Simulation summary

1. Ag3Sc2AlO6 [C2/m]: HSE06 (remark: doubtful: it includes the strain energy of another functional's geometry) energy relative to the composition-weighted average of AgAlO2 and AgScO2 in their R-3m forms 27.21 meV per atom